* CoPTe [Pmn2₁], (100) surface plane, 9.0 Å film: DFT-PBEsol workfunction 4.77 eV
* MnAu₈Cu₂ [C2/m], (001) surface plane, 12.1 Å film: DFT-r2SCAN workfunction 4.64 eV
* Ag₅Cu₃ [I4mm], (100) surface plane, 5.9 Å film: WC workfunction 4.32 eV
* Pd₂Si [Fm3̄m], (111) surface plane, 13.1 Å film: DFT-PBEsol workfunction 4.53 eV; vs measured: Pd2Si (P-62m): work function = 5.1 eV (approximate mid-value of reported values)
* LaNiO₆I [P312], (112̄0) surface plane, 5.2 Å film: SOGGA workfunction 5.85 eV
* La₅IrGa₂ [Pbam], (100) surface plane, 7.9 Å film: DFT-HSE06 workfunction 2.46 eV
* WRh2 [I41/amd], (001) surface, 17.2 Å film: DFT-HSE06 workfunction 4.99 eV
* Ti₂Sn₃S₆Se₄ [C2/m], 2D sheet, 2 layers: HSE06+D3(BJ) workfunction 6.15 eV
* Ca4Mg [P-421c], (110) surface, 19.9 Å film: vdW-DF2 workfunction 2.92 eV
* MgTaPt₂ [P4/mmm], (110) surface plane, 8.1 Å film: r²SCAN+SOC workfunction 4.55 eV
* Sc₆Sb₅Te [C2/m], (010) surface plane, 6.2 Å film: DFT-HSE06 workfunction 4.04 eV
* SrLa₅Au₆ [Cmmm], (100) surface plane, 7.9 Å film: DFT-HSE06 workfunction 2.79 eV
* Y₂SiS [I4₁/amd], (001) surface plane, 11.3 Å film: MS-PBEl workfunction 3.64 eV
* Ti₂NbCN₂ [I4mm], (110) surface plane, 4.3 Å film: DFT-r2SCAN workfunction 2.85 eV
* BaPt₃ [R3̄m], (101̄0) surface plane, 6.6 Å film: DFT-r2SCAN workfunction 3.61 eV
* Ta8Pt [Fmmm], (001) surface, 6.8 Å film: DFT-HSE06 workfunction 4.83 eV